{"compound": "monoclinic ZnAl6SnN8", "space_group": "Pm, No. 6", "system": "-4.5% uniaxial strain along [010]", "method": "DFT-PBE", "mean electron effective mass [electron masses]": 0.27}
{"compound": "orthorhombic Cd3SeTe2", "space_group": "Imm2, No. 44", "method": "PBEsol+D3(BJ)", "mean electron effective mass [electron masses]": 0.05}
{"compound": "SnSi6C7", "space_group": "R3m", "system": "+3% biaxial strain in the (0001) plane", "method": "GFN1-xTB (tight binding)", "mean electron effective mass [electron masses]": 0.67}
{"compound": "SnSi2C3", "space_group": "P3m1", "method": "DFT-PBE", "mean electron effective mass [electron masses]": 0.31}
{"compound": "hexagonal KY3S3TeSe", "space_group": "P-6, No. 174", "method": "DFT-PBEsol", "mean electron effective mass [electron masses]": 0.53}
{"compound": "orthorhombic ordered Mo0.75W0.25S2", "space_group": "Imm2, No. 44", "system": "-0.75% uniaxial strain along [001]", "method": "GFN1-xTB (tight binding)", "mean electron effective mass [electron masses]": 0.87}
{"compound": "Li2SrNb2O7", "space_group": "I4/mmm", "method": "DFT-PBE", "mean electron effective mass [electron masses]": 0.42}
{"compound": "monoclinic LiAgP2S6", "space_group": "C2, No. 5", "system": "-0.5% biaxial strain in the (010) plane", "method": "GLLB-SC", "mean electron effective mass [electron masses]": 1.92}
{"compound": "ordered In0.5Ga0.5S0.5Se0.5", "system": "2D slab, +1% biaxial strain in its plane", "method": "MS2", "mean electron effective mass [electron masses]": 0.22}
{"compound": "tetragonal PTO", "system": "-2% biaxial strain in the (110) plane", "method": "optB88-vdW", "remark": "doubtful", "mean electron effective mass [electron masses]": 0.77}
{"compound": "tetragonal tungsten triselenide (WSe3)", "space_group": "P4/ncc, No. 130", "system": "-1% biaxial strain in the (001) plane", "method": "GFN1-xTB (tight binding)", "remark": "doubtful: it relaxed to a cell whose proportions differ from the given one's by over 8%", "mean electron effective mass [electron masses]": 1.04}
{"compound": "α-Bi2SeO5", "space_group": "Aem2", "system": "-1.5% biaxial strain in the (100) plane", "method": "r²SCAN+D4", "mean electron effective mass [electron masses]": 0.72}
{"compound": "MoS2", "system": "sheet, +3% uniaxial strain along a shortest lattice vector", "method": "RPBE", "mean electron effective mass [electron masses]": 0.43}
{"compound": "monoclinic ordered In0.5Al0.5N", "space_group": "Cm, No. 8", "system": "-0.8% biaxial strain in the (001) plane", "method": "DFT-PBE", "mean electron effective mass [electron masses]": 0.18}
{"compound": "monoclinic ordered Sn0.25Ge0.75Te", "space_group": "Cm, No. 8", "system": "+2.4% biaxial strain in the (001) plane", "method": "SCAN", "mean electron effective mass [electron masses]": 0.16}
{"compound": "NaAgH2O2", "space_group": "Pma2", "method": "DFT-PBEsol", "mean electron effective mass [electron masses]": 0.65}